Calculations on MgRuCuSn in F-43m with rev-vdW-DF2 yield a mean density of states in a window of roughly ±0.2 eV centred on EF of 0.518 states/eV per atom and a mean magnitude of the group velocity on the Fermi surface of 5.869 10⁵ m/s.

Calculations on AgAsSe in P-3m1 with LDA yield a mean density of states in a window of roughly ±0.2 eV centred on EF of 0.400 states/eV per atom.

Calculations on AuPdAgIn in Pmmm with rMS-RPBEl yield a mean density of states in a window of roughly ±0.2 eV centred on EF of 0.412 states/eV per atom and a mean magnitude of the group velocity on the Fermi surface of 7.388 10⁵ m/s.

Calculations on Nd3SrN in Pm-3m with HSE06 (remark: doubtful: the cells may be in different spin or electronic states, so their differences needn't come from the stated change) yield a mean density of states in a window of roughly ±0.2 eV centred on EF of 0.712 states/eV per atom, a degree of spin polarisation around EF of 13.74 % and a maximum site-projected spin moment of 3.172 Bohr magnetons.

With PBEsol, we obtain for SrMgCu2Zn2 in P-3m1 a mean density of states in a window of roughly ±0.2 eV centred on EF of 0.445 states/eV per atom, a ħω_p (directional average) of 5.916 eV, an ωp (basal plane) of 6.763 eV, a ħω_p,c of 3.678 eV, a direction-averaged resistivity scaling figure of merit (ρ0λ) of 11.75 10⁻¹⁶ Ω m² and a (ρλ)_ab of 9.302 10⁻¹⁶ Ω m².

Calculations on Ga2NAs in R3m (at 6 GPa) with AM05 yield a mean density of states in a window of roughly ±0.2 eV centred on EF of 0.119 states/eV per atom.

With LDA, we obtain for MoVSe2Te2 in P3m1 a mean density of states in a window of roughly ±0.2 eV centred on EF of 0.318 states/eV per atom, a degree of spin polarisation around EF of -27.12 % and a maximum site-projected spin moment of 0.737 Bohr magnetons.

With r2SCAN, we obtain for Hf2InS in R3m a mean density of states in a window of roughly ±0.2 eV centred on EF of 0.538 states/eV per atom, a mean magnitude of the group velocity on the Fermi surface of 3.359 10⁵ m/s, a ħω_p (directional average) of 3.051 eV, an ωp (basal plane) of 3.388 eV, a ħω_p,c of 2.229 eV and a direction-averaged resistivity scaling figure of merit (ρ0λ) of 20.61 10⁻¹⁶ Ω m².